Simulation summary

[GGA-PBEsol] rhombohedral RuFeO3 [No. 161]: mean atomic volume = 9.7 A^3/atom